First-principles data

1. cyclo[CH(SiI)CHCHCHCH] adsorbed on Si-terminated CoSi2(111): r2SCAN+rVV10//rev-vdW-DF2 (remark: the same calculation in rev-vdW-DF2 missed its lab check) formation energy with HI(g), SiH<sub>4</sub>(g), CH<sub>4</sub>(g) and H<sub>2</sub>(g) as reference species 4.40 eV
2. F_i defect in amorphous In-Zn oxide, cation ratio In:Zn = 2:1, at a site where it rests at charge -1 as a fluoride ion, with F bonded to In at 2.13 Å, Zn at 2.25 Å, Zn at 2.30 Å, Fermi level at the conduction band minimum, against ½F2: HSE06 (relaxed in HSE06) (remark: a learned potential made the glass; not checked against measurements; one site in one model; the glass itself moved as HSE06 relaxed it) energy required to form the defect in charge state -1 -2.86 eV
3. interstitial oxygen in amorphous indium gallium zinc oxide (In:Ga:Zn = 3:1:1), at a site where it rests at charge 0 as a peroxide ion, with O bonded to Ga at 1.97 Å, In at 2.19 Å, and O bonded to Zn at 2.01 Å, In at 2.20 Å, Fermi level at the conduction band minimum, against ½O2: HSE06 (relaxed in HSE06) (remark: a learned potential made the glass; not checked against measurements, and a related check on crystals missed; one site in one model) energy required to form the defect in charge state 0 0.89 eV, energy required to form the defect in charge state -2 0.05 eV
4. F interstitial in amorphous InGaZnO<sub>4</sub>, at a site where it rests at charge -1 as a fluoride ion, with F bonded to Zn at 1.96 Å, Ga at 2.00 Å, Fermi level at the conduction band minimum, against ½F2: HSE06 hybrid DFT (remark: a learned potential made the glass; not checked against measurements; one site in one model) energy required to form the defect in charge state -1 -3.31 eV
5. Al(CH3CH(CH2)CH3)(Me-amd) adsorbed on Al/Co-terminated CoAl(110), Me-amd: N,N'-dimethylacetamidinate: r2SCAN+rVV10//rev-vdW-DF2 (remark: the same calculation in rev-vdW-DF2 missed its lab check; the slab's lower magnetic state isn't used) ΔE<sub>form</sub> (ref. Al(s), CH<sub>4</sub>(g), NH<sub>3</sub>(g), H<sub>2</sub>(g)) 4.49 eV
6. N_O in amorphous In-Ga-Zn-O (In:Ga:Zn = 4:2:3), at an O site originally bonded to In at 2.07 Å, In at 2.10 Å, In at 2.17 Å, Fermi level at the conduction band minimum, against ½N2 and ½O2: HISS (remark: a learned potential made the glass; not checked against measurements, and a related check on crystals missed; a single hole may be bound too weakly; one site in one model) energy required to form the defect in charge state 0 4.75 eV
7. SiF adsorbed on Mo(110) precovered with 14.3 Si per nm², 1.12 nm² cell: optB88-vdW//rev-vdW-DF2 (remark: the same calculation in rev-vdW-DF2 missed its lab check on clean surfaces) formation energy relative to HF(g), SiH<sub>4</sub>(g) and H<sub>2</sub>(g) -1.31 eV, ΔE<sub>ads</sub> relative to the clean surface (positive = weaker adsorption) 1.31 eV
8. adsorbed CCHCO on Ru(0001): r2SCAN+rVV10//rev-vdW-DF2 (remark: the same calculation in rev-vdW-DF2 missed its lab check) formation energy relative to CH<sub>4</sub>(g), H<sub>2</sub>O(g) and H<sub>2</sub>(g) 3.43 eV
9. one added water molecule (whole or as two hydroxyls) in amorphous Ga-Zn oxide (Ga:Zn = 5:1), at a site beside a void where it rests at charge 0 as two hydroxyls, with O bonded to Ga at 1.91 Å, Zn at 2.08 Å, and O bonded to Ga at 1.95 Å, Zn at 2.08 Å, Ga at 2.09 Å, Fermi level at the conduction band minimum, against water vapour: DD-PBE0 (remark: a learned potential made the glass; not checked against measurements, and a related check on crystals missed; without dispersion; one site in one model) energy required to form the defect in charge state 0 -0.55 eV
10. interstitial hydrogen near the interface between Al<sub>2</sub>O<sub>3</sub> and Si(001), 1.5 Å into the amorphous Al2O3 from interface 2, the lower (001) face of Si against Al2O3, bonded to 1 O at charge +1, bonded to 1 Si at charge -1, Fermi level at the VBM of Si, against H2 molecules: HSE06 hybrid DFT (remark: one site in one model; not checked against measurements) formation energy of the +1 charge state -0.59 eV
11. interstitial oxygen in amorphous indium gallium zinc oxide (In:Ga:Zn = 5:1:3), at a site where it rests at charge 0 as a peroxide ion, with O bonded to Ga at 1.92 Å, In at 2.46 Å, In at 2.61 Å, and O bonded to Zn at 2.11 Å, In at 2.15 Å, Fermi level at the conduction band minimum, against ½O2: r2SCAN meta-GGA (remark: a learned potential made the glass; not checked against measurements, and a related check on crystals missed; a single hole may be bound too weakly; one site in one model) energy required to form the defect in charge state -1 0.24 eV
12. Ir(PF3)4 adsorbed on Si-terminated IrSi(011) (axes b < a < c): rev-vdW-DF2 (remark: this method missed its lab check; some starts fell apart, so it may be short-lived) ΔE<sub>form</sub> (ref. Ir(s), HF(g), PH<sub>3</sub>(g), H<sub>2</sub>(g)) -8.68 eV
13. O vacancy in the vicinity of the a-SiO<sub>2</sub>/a-Hf<sub>0.5</sub>Zr<sub>0.5</sub>O<sub>2</sub> interface, 5.6 Å into the amorphous Hf0.5Zr0.5O2 from interface 1, at a site bonded to 3 Zr, Fermi level at the VBM of amorphous Hf0.5Zr0.5O2, against O2 molecules: HSE06 hybrid DFT (remark: one site in one model; not checked against measurements) formation energy of the +1 charge state 1.66 eV, formation energy of the 0 charge state 6.01 eV, formation energy of the -2 charge state 15.42 eV
14. CCCHCHCCHCHCH ring adsorbed on Rh(111): r2SCAN+rVV10//rev-vdW-DF2 (remark: the same calculation in rev-vdW-DF2 missed its lab check; the slab's lower magnetic state isn't used) E<sub>f</sub> (vs. CH<sub>4</sub>(g), H<sub>2</sub>(g)) 8.88 eV
15. defect of charge +2 consisting of holes self-trapped as a peroxide in an amorphous oxide of indium, gallium and zinc in the atomic ratio 3:1:2, on atoms within a few Å of an O site at the top of the valence band, originally bonded to Zn at 1.95 Å, Zn at 2.00 Å, In at 2.08 Å, Zn at 2.39 Å, Fermi level at the conduction band minimum, against the perfect film: r2SCAN meta-GGA (remark: a learned potential made the glass; not checked against measurements, and a related check on crystals missed; one site in one model) energy required to form the defect in charge state +2 1.61 eV
16. MoHCp2 adsorbed on Si-terminated Mo3Si(110): rev-vdW-DF2 (remark: this method missed its lab check) formation energy with Mo(s), CH<sub>4</sub>(g) and H<sub>2</sub>(g) as reference states 10.34 eV